Calculated properties

Q: What does r²SCAN give for NbCrSi (space group P-62m)?
A: The density of electronic states g(E) within roughly 0.2 eV on either side of the Fermi level is 0.519 states/eV per atom.

Task: estimate the SCAN+rVV10 result for MgYSn2 (space group I4/mmm).
Answer: density of electronic states g(E) within roughly 0.2 eV on either side of the Fermi level 0.436 states/eV per atom and Fermi-surface average of vF 6.919 10⁵ m/s

Q: What does rVV10 give for Au8Sb (space group I4/mmm)?
A: The density of electronic states g(E) within roughly 0.2 eV on either side of the Fermi level is 0.329 states/eV per atom.

Q: What does HSE12s give for the (100) surface of VNi3 (space group Pmmn) (8.1 Å film)?
A: The density of electronic states g(E) within roughly 0.2 eV on either side of the Fermi level is 0.579 states/eV per atom.